{"compound": "Ru Σ7 (0001) twist GB (hcp) with Ta", "system": "substituting for Ru 3.2 Å from the boundary plane, one solute atom per 1.33 nm²", "method": "DFT (r2SCAN)", "remark": "this method missed its lab check", "segregation energy from a substitutional site in bulk Ru (negative if bound) [eV]": 0.03}